Computed values

We ran r2SCAN+rVV10 on the reaction Hf(CH3CN)* + CH3CN(g) → Hf(CH3CN)2* at a top Hf atom (originally bonded to already come out onto the surface, 6.3 Å from its site, and has 6 F) on fluorinated (-111) facet of m-HfO₂ carrying 18.3 F per square nanometre (rebuilt surface, 1.31 nm² simulation cell) (remark: not checked against measurements; the surface has many rebuilt forms, and lower ones may exist; the surface is metastable, as it has a lower form) and found that its reaction energy of the ligand's uptake is -1.62 eV.
When the band of the symmetric Mo-O stretch of O bonded to Mo (one mode per cell) at the reacting site after the step N-H* + MoO2Cl2 → N-MoO2Cl* + HCl on Si(100)-(2×1) surface made up of H–Si–Si–NH₂ dimers with all NH₂ groups on one side of the row (cell area 1.2 nm²) is calculated with r2SCAN+rVV10 (remark: the product may have lower forms), the harmonic wavenumber is 999 cm-1 and the harmonic wavenumber with D in place of H is 999 cm-1.
When Si2Cl6 adsorbed on bare NiSi(010), in the setting Pnma, whose b is the shortest axis (coverage 0.89 per nm², intact) is calculated with r2SCAN+rVV10 (remark: the thin slab distorts; the surface is metastable, as it has a lower form; at best metastable, as a reacted form is lower in r2SCAN+rVV10), the shortest bond from adsorbate Cl to surface Ni is 2.56 Å, the largest change in Si-Cl bond length on adsorption is 0.034 Å and the largest change in Si-Si bond length on adsorption is 0.030 Å.
When a single Ru_Mo defect on a site 2.3 Å under the stepped (321) surface of Mo is calculated with RPBE on rescaled rev-vdW-DF2 geometries (remark: the same calculation in rev-vdW-DF2 missed its lab check on pure metals), the substitution energy (Ru taken from solid Ru, Mo returned to solid Mo) is 0.76 eV and the segregation energy (from the like site 4.0 Å deep, negative if this site is favored) is 0.25 eV.
We ran PBEsol ΔSCF on HSE06 geometries on a Ga atom (bonded to 3 N at 1.87 to 1.89 Å; 1.0 Å into the GaN from the interface at the Ga face (0001) of GaN) in a stack of slab of GaN with SiO₂-covered polar faces (remark: atoms' shifts narrowly missed their lab check; one small model of the interface) and found that its core-level Ga 2p binding-energy shift (relative to the mean line inside the GaN) is 0.80 eV, its initial-state part of the Ga 2p shift (relative to the mean line inside the GaN) is 0.74 eV and its final-state (screening) part of the Ga 2p shift (relative to the mean line inside the GaN) is 0.06 eV.
When the complex formed by boron incorporated on the silicon sublattice and zirconium incorporated on the silicon sublattice in α-quartz silicon(IV) oxide (q = -1) is calculated with r2SCAN meta-GGA (remark: such values missed their lab check), the initial-state O 1s binding-energy shift from the perfect crystal (one atom 4.2 Å from the defect's centre) is -0.87 eV and the initial-state Si 2p binding-energy shift from the perfect crystal (one atom 4.7 Å from the defect's centre) is -0.87 eV.
When P in place of one Al atom 2.2 Å below the Al/Ir-terminated IrAl(110) surface is calculated with rev-vdW-DF2 (remark: this method missed its lab check on pure metals), the substitution energy (P taken from gaseous PH3 minus 3/2 H2, Al returned to solid Al) is 1.65 eV and the segregation energy (from the like site 4.4 Å deep, negative if this site is favored) is -0.79 eV.
When gaseous Sc(SH)2 (name: bis(sulfanyl)scandium) is calculated with ωB97M-V//ωB97X-D3(BJ), the change in the cation's energy on relaxing from the neutral's geometry is -0.42 eV and the change in the anion's energy on relaxing from the neutral's geometry is -0.08 eV.
We ran rev-vdW-DF2//r2SCAN+rVV10 on initially clean Pt(111) after adsorption of 3.7 I atoms per nm² (0.80 nm² surface cell) (remark: r2SCAN+rVV10 missed its lab check on level shifts; r2SCAN+rVV10's magnetism here may be an artefact) and found that its work function is 4.53 eV and its change in work function from the unmodified surface is -1.40 eV.
When the reaction Zr(NMe2)4 → Zr(NMe2)3* + NMe2* (with further changes of bonds; Zr(NMe2)4 = tetrakis(dimethylamido)zirconium) on hydroxylated monoclinic ZrO2(-111), with 4.5 bridging OH per nm² (1.33 nm² cell, gas at 10 Pa) is calculated with transition-state theory on rev-vdW-DF2//r2SCAN+rVV10 (remark: this method missed its lab check on sticking probabilities; a lower path may exist; includes a rearrangement of the surface; other bonds change too; with estimated vibrations), the log10 of the net rate per site in s⁻¹, ignoring competing reactions (150 °C) is -3.1, the log10 of the net rate per site in s⁻¹, ignoring competing reactions (250 °C) is 0.0, the log10 of the net rate per site in s⁻¹, ignoring competing reactions (350 °C) is -0.7 and the log10 of the net rate per site in s⁻¹, ignoring competing reactions (450 °C) is -1.7.
We ran RPBE//rev-vdW-DF2 on the reaction 3 Ir(acac)(CO)2(g) + 5 SiH4(g) → Ir3Si5(s) + 3 CH3C(O)CHCCH2(g) + 3/2 CO2(g) + 9/2 CO(g) + 10 H2(g) + 3/2 H2O(g) (acac: acetylacetonate) (remark: this method missed its lab check, putting depositions too far uphill) and found that its electronic reaction energy is 2.59 eV, its reaction free energy with each gas at 1 bar (200 °C) is -6.23 eV, its reaction free energy with each gas at 1 bar (300 °C) is -7.87 eV and its reaction free energy with each gas at 1 bar (400 °C) is -9.54 eV.
We ran HSE06 (relaxed in HSE06) on one added water molecule (whole or as two hydroxyls) in amorphous In-Ga-Zn oxide (In:Ga:Zn = 1:3:6) (at a site beside a void where it rests at charge 0 as two hydroxyls, with O bonded to Zn at 2.01 Å, Zn at 2.22 Å, In at 2.28 Å, and O bonded to Ga at 2.06 Å, In at 2.17 Å, In at 2.20 Å) (remark: a learned potential made the glass; not checked against measurements, and a related check on crystals missed; one site in one model) and found that its energy as two hydroxyls less that as the whole molecule is -0.58 eV.
When *CH₃NHCH₂ → *CH₃NHCH + *H over Ru(10-11) is calculated with harmonic transition-state theory on rev-vdW-DF2 (remark: this method missed its lab check on barriers), the log10 of the forward rate constant in s⁻¹ (200 °C) is 10.4, the log10 of the forward rate constant in s⁻¹ (300 °C) is 10.9, the log10 of the forward rate constant in s⁻¹ (400 °C) is 11.3 and the log10 of the backward rate constant in s⁻¹ (300 °C, per site at unit coverages) is 7.0.
When cleavage of iodine from surface-bound MoOI₃, with MoOI₂ and I both staying adsorbed, on Mo₃Si(110) terminated by silicon is calculated with RPBE//rev-vdW-DF2 (remark: this method puts whole depositions too far uphill), the reaction energy (each species adsorbed separately) is -0.47 eV.
When the etch reaction 1/2 In2O3(s) + 3 Hdmae(g) → In(dmae)3(g) + 1.5 H2O(g) (dmae = 2-dimethylaminoethoxide) of In₂O₃ in its bulk form (space group Ia-3) is calculated with r2SCAN+rVV10, the overall reaction energy per atom removed is 0.86 eV.
We ran scalar-relativistic Hartree-Fock on an isolated pair of neutral Sn and Pb atoms (lowest electronic state found, classical scattering by the repulsive part of the potential, by centre-of-mass energy) (remark: not checked against measurements) and found that its momentum-transfer cross section (at 100 eV) is 5.96 Å², its momentum-transfer cross section (at 300 eV) is 3.96 Å², its momentum-transfer cross section (at 1000 eV) is 2.31 Å² and its momentum-transfer cross section (at 3000 eV) is 1.29 Å².
We ran r2SCAN-D4/SMD//B3LYP-D4 with no outer waters and a literature proton hydration energy on the aqueous half-reaction [MoF5(OH)]⁻ + e⁻ ⇌ [MoF5(OH)]²⁻ (remark: the same calculation in ωB97M-V/SMD missed its lab check; the method's mean absolute error on like measurements is 0.26 V) and found that its standard reduction potential vs SHE is -0.26 V.
We ran DLPNO-CCSD(T)/CBS//B3LYP-D4 plus ωB97M-V/SMD solvation on the hydrolytic splitting of the B(OH)₂-OSi(OH)₃ cluster (borosilicate glass model) at its B-O linkage by H₃O⁺ in acidic aqueous solution (1 further explicit water, etchant at 1 mol/L, associative path) (remark: this method missed its lab check; the change with temperature is unreliable; with so few waters the separated reactants lie too high, so the etchant seems too reactive) and found that its log10 of the Eyring rate per bond in s⁻¹ (80 °C, 1 mol/L of etchant) is -0.2 and its log10 of the Eyring rate per bond in s⁻¹ (160 °C, 1 mol/L of etchant) is 0.7.
When the removal of one surface atom as H2O(g) on HF/α-MoO₃(010) adsorption system (7.0 molecules nm⁻², initially clean surface) (1.29 nm² surface cell) is calculated with r2SCAN+rVV10 (remark: not checked against measurements; a rebuilt layer, which a real surface needn't reach; an upper bound; the slab may be too thin), the removal energy (at the easiest site found, with any ligands taken from the surface) is 0.82 eV.
We ran rev-vdW-DF2 on the atomic O adsorbate on the Si-terminated IrSi (011) facet (axes b < a < c, 1.3 O atoms/nm², most stable site) and found that its vibrational frequency of O in the fixed host (lowest of three modes) is 196 cm⁻¹, its vibrational frequency of O in the fixed host (middle of three modes) is 335 cm⁻¹ and its vibrational frequency of O in the fixed host (highest of three modes) is 720 cm⁻¹.
When the reactant complex of the gas-phase protolysis Ir(MeCp)(cod) + CH3OH → Ir(CH3O)(cod) + MeCpH (singlet; MeCpH: 1-methylcyclopentadiene, cod: 1,5-cyclooctadiene) is calculated with ωB97X-D3(BJ), the H-C distance (bond that the reaction forms) is 2.63 Å and the H-C Mayer bond order (bond that the reaction forms) is 0.02.
We ran ωB97M-V//ωB97X-D3(BJ) on the gas-phase dissociative ionization e⁻ + SiMeCl2 → SiMeCl + Cl⁺ + 2 e⁻ (remark: not checked against measurements) and found that its thermochemical threshold energy at 0 K is 16.23 eV.
We ran HSE06 on r2SCAN geometries on an O atom (of a hydroxyl; neighbours In at 2.09 Å (which has 5 O), In at 2.14 Å (6 O), In at 2.52 Å (7 O); H at 0.996 Å; 1.0 Å from the defect) at interstitial H (charge +1; as a hydroxyl; nearest metals Zn at 2.5 Å, In at 2.6 Å, In at 2.6 Å, In at 2.7 Å and Ga at 2.9 Å) in reduced-density amorphous InGaZnO₄ (ρ = 5.53 g cm⁻³) (remark: such values missed their lab check; a learned potential made the glass) and found that its quadrupole coupling C_Q of ¹⁷O is -4.09 MHz and its field-gradient asymmetry η is 0.89.
We ran rev-vdW-DF2 on Co(CO)₂(NO) on Si-terminated CoSi₂(111) with 16.1 preadsorbed Si atoms per nm² (surface cell area 1.12 nm²) and found that its net Bader charge on the adsorbate is -0.79 e, its work function change on adsorption is 0.00 eV and its highest harmonic wavenumber of the adsorbate is 2025 cm-1.